DFT results

## α-cristobalite SiO2(101) with a single-silanol density of 4.9 nm⁻², band of the O-H stretch of OH bonded to Si (one mode per cell) at the reacting site before the step O-SiMe3* + SiCl4 → O-SiCl3* + SiMe3Cl (earlier: SiMe3(NMe2) binds at O-H and loses NMe2 as HNMe2), computational cell 1.6 nm² in area
HSE06-D3(BJ) results
average length of the stretching bonds: 0.959 Å